| Formula | Symmetry | System | Method | Energy of formation [eV per atom] |
|---|---|---|---|---|
| AlBi2O6Sc | #146 | - | PBE | -2.2 |
| S2TaTe2W | - | freestanding sheet | r²SCAN | -0.6 |